DFT results

crystal; method; remark; result
fully strained (unrelaxed in-plane) epitaxial Os layer on Pd(111); RPBE; "the same calculation in r2SCAN+rVV10 missed its lab check on wetting; the program warned about an electronic state; the slab's magnetism may be an artefact"; energy per atom to add monolayer 3 from the unstrained bulk metal 0.01 eV
pseudomorphic Al on clean MgO(100); rev-vdW-DF2; "the same calculation in r2SCAN+rVV10 missed its lab check on wetting; a layer relaxed to another structure in this method"; energy per atom to add monolayer 3 from the unstrained bulk metal 0.05 eV
pseudomorphic Ni on Pd(110); GGA-PBEsol; "the same calculation in r2SCAN+rVV10 missed its lab check on wetting; two layers have merged into one denser, buckled layer"; energy per atom to add monolayer 3 from the unstrained bulk metal -0.18 eV
pseudomorphic copper on the bare (100) face of cubic-phase TaN; GGA-PBEsol; "the same calculation in r2SCAN+rVV10 missed its lab check on wetting; a form with a torn or sheared substrate is lower; includes a change of the substrate itself; a soft, vacancy-free slab, unlike the real crystal; the slab's layers can slide, which moves energies by 0.2 eV"; energy per atom to add monolayer 3 from the unstrained bulk metal 0.25 eV
fully strained (unrelaxed in-plane) epitaxial Au layer on Pt(110); r2SCAN+rVV10; "this method missed its lab check on wetting; the program warned about an electronic state; the slab's magnetism may be an artefact"; "energy per atom to add monolayer 3 from the unstrained bulk metal -0.05 eV; energy per atom to bury the first monolayer under the substrate's top layer 0.66 eV"
pseudomorphic Zr overlayer on bare TiN(111)-Ti; rev-vdW-DF2; "the same calculation in r2SCAN+rVV10 missed its lab check on wetting; the slab's magnetism may be an artefact"; energy per atom to add monolayer 3 from the unstrained bulk metal 0.06 eV
pseudomorphic osmium on the bare (100) face of cubic-phase TaN; r2SCAN+rVV10; "this method missed its lab check on wetting; includes a change of the substrate itself; a form with a torn or sheared substrate is lower; a soft, vacancy-free slab, unlike the real crystal; the slab's layers can slide, which moves energies by 0.2 eV"; energy per atom to add monolayer 3 from the unstrained bulk metal 0.66 eV
fully strained (unrelaxed in-plane) epitaxial Co layer on V(110); RPBE; "the same calculation in r2SCAN+rVV10 missed its lab check on wetting; a layer relaxed to another structure in this method"; energy per atom to add monolayer 3 from the unstrained bulk metal 0.15 eV
fully strained (unrelaxed in-plane) epitaxial Pd layer on Al(110); rev-vdW-DF2; the same calculation in r2SCAN+rVV10 missed its lab check on wetting; energy per atom to add monolayer 3 from the unstrained bulk metal 0.06 eV
fully strained (unrelaxed in-plane) epitaxial Os layer on Au(110); r2SCAN+rVV10; "this method missed its lab check on wetting; two layers have merged into one denser, buckled layer"; energy per atom to add monolayer 3 from the unstrained bulk metal 0.61 eV
fully strained (unrelaxed in-plane) epitaxial Cu layer on Pd(110); RPBE; "the same calculation in r2SCAN+rVV10 missed its lab check on wetting; the program warned about an electronic state; the slab's magnetism may be an artefact; two layers have merged into one denser, buckled layer"; energy per atom to add monolayer 3 from the unstrained bulk metal -0.07 eV
pseudomorphic Ru on Ag(110); RPBE; "the same calculation in r2SCAN+rVV10 missed its lab check on wetting; two layers have merged into one denser, buckled layer; a layer relaxed to another structure in this method"; energy per atom to add monolayer 3 from the unstrained bulk metal 0.31 eV